Simulation summary

At the DFT-r2SCAN level, Y3SbS2 [P-3m1] shows an unscreened free-electron (Drude) plasma energy of 3.54 eV, a minimum Drude plasma frequency over polarization directions of 2.96 eV, a lowest volume plasmon energy E_p of 16.72 eV, a Q_LSP (−ε′/ε″) at 633 nm of 0.31, a total solar absorptance of an opaque surface of 49 % and a daylight transmittance of a 10 nm film of 58 %.
At the DFT-r2SCAN level, B10FeTh2 [Pbam, #55] shows an unscreened free-electron (Drude) plasma energy of 3.26 eV, a minimum Drude plasma frequency over polarization directions of 2.76 eV, a lowest volume plasmon energy E_p of 18.15 eV, a total solar absorptance of an opaque surface of 54 %, a daylight transmittance of a 10 nm film of 35 % and a hyperbolic window width of 0.00 eV.
At the DFT-r2SCAN level, InZr4N3 [P63/mmc] shows an unscreened free-electron (Drude) plasma energy of 2.47 eV, a lowest volume plasmon energy E_p of 14.56 eV, a Q_LSP (−ε′/ε″) at 633 nm of 0.17, a total solar absorptance of an opaque surface of 37 %, a daylight transmittance of a 10 nm film of 20 % and a hyperbolic window width of 0.00 eV.
According to r2SCAN+rVV10, GdPo [P-6m2] has an unscreened free-electron (Drude) plasma energy of 1.44 eV, a minimum Drude plasma frequency over polarization directions of 1.34 eV, a lowest volume plasmon energy E_p of 14.20 eV, an interband absorption onset energy of 0.65 eV, a total solar absorptance of an opaque surface of 64 % and a daylight transmittance of a 10 nm film of 42 %.
At the DFT-r2SCAN level, AlAu6Sr [P4/mmm, #123] shows an unscreened free-electron (Drude) plasma energy of 5.41 eV, a minimum Drude plasma frequency over polarization directions of 5.30 eV, a Q_LSP (−ε′/ε″) at 633 nm of 1.4, a total solar absorptance of an opaque surface of 27 %, a daylight transmittance of a 10 nm film of 41 % and a hyperbolic window width of 0.00 eV.
At the DFT-r2SCAN level, CrMnCo2 [P4/mmm] shows an unscreened free-electron (Drude) plasma energy of 4.12 eV, a minimum Drude plasma frequency over polarization directions of 4.02 eV, a lowest volume plasmon energy E_p of 12.57 eV, a total solar absorptance of an opaque surface of 41 %, a daylight transmittance of a 10 nm film of 10 % and a hyperbolic window width of 0.00 eV.
According to DFT-r2SCAN, AlNi3Ti2 [Cmmm, #65] has an unscreened free-electron (Drude) plasma energy of 3.67 eV, a minimum Drude plasma frequency over polarization directions of 2.47 eV, a lowest volume plasmon energy E_p of 16.05 eV, a total solar absorptance of an opaque surface of 46 %, a daylight transmittance of a 10 nm film of 26 % and a hyperbolic window width of 0.00 eV.
According to DFT-r2SCAN, PtS3Se4Y8 [R-3m, #166] has an unscreened free-electron (Drude) plasma energy of 2.63 eV, a lowest volume plasmon energy E_p of 16.63 eV, a Q_LSP (−ε′/ε″) at 633 nm of 0.24, a total solar absorptance of an opaque surface of 52 %, a daylight transmittance of a 10 nm film of 56 % and a hyperbolic window width of 0.00 eV.
At the DFT-r2SCAN level, AlCuSc2 [P4/mmm, #123] shows an unscreened free-electron (Drude) plasma energy of 4.10 eV, a lowest volume plasmon energy E_p of 13.80 eV, a Q_LSP (−ε′/ε″) at 633 nm of 0.05, a total solar absorptance of an opaque surface of 46 %, a daylight transmittance of a 10 nm film of 27 % and a hyperbolic window width of 0.00 eV.
At the DFT-r2SCAN level, Pt7ScSi2 [I4/mmm, #139] shows an unscreened free-electron (Drude) plasma energy of 4.15 eV, a minimum Drude plasma frequency over polarization directions of 3.56 eV, a lowest volume plasmon energy E_p of 17.73 eV, a total solar absorptance of an opaque surface of 42 %, a daylight transmittance of a 10 nm film of 17 % and a hyperbolic window width of 0.00 eV.
At the DFT-r2SCAN level, As3Ca2GeRh4 [P-4m2, #115] shows an unscreened free-electron (Drude) plasma energy of 3.74 eV, a minimum Drude plasma frequency over polarization directions of 2.29 eV, a lowest volume plasmon energy E_p of 17.87 eV, a Q_LSP (−ε′/ε″) at 633 nm of 0.57, a total solar absorptance of an opaque surface of 41 % and a daylight transmittance of a 10 nm film of 39 %.
At the DFT-r2SCAN level, Cu2Ga3Pd [Pmc21, #26] shows an unscreened free-electron (Drude) plasma energy of 5.62 eV, a minimum Drude plasma frequency over polarization directions of 4.46 eV, a lowest volume plasmon energy E_p of 14.86 eV, a Q_LSP (−ε′/ε″) at 633 nm of 0.29, a total solar absorptance of an opaque surface of 31 % and a daylight transmittance of a 10 nm film of 19 %.